DFT results

V5Ni (Cmmm), (010) surface, 18.1 Å film by HSE06 → computed band gap 0.00 eV
monoclinic TiHf2GeO8 (P2), neutral point defect V_Hf (site 2 of 2), simulation box of 36 atoms by r2SCAN+D3(BJ)-ATM (remark: doubtful) → computed widest gap near the Fermi level 1.724 eV